| Crystal | System | Method | Bond-forming H···O distance [Å] | MBO(H···O) for the bond being formed |
|---|---|---|---|---|
| SiH(OCH3)3 + H2 → SiH2(OCH3)2 + CH3OH protolysis transition state in the gas phase | singlet reaction channel | ωB97X-D3(BJ) | 1.13 | 0.53 |